DFT results

When In2AsP (space group P4/mmm) (+2.25% [001]/[110] shear strain) is calculated with BEEF-vdW (remark: doubtful: the k-mesh, or the interpolation on it, may be too coarse), the energy relative to the unstrained cell is 0.486 meV/atom and the shear stress is 0.377 GPa.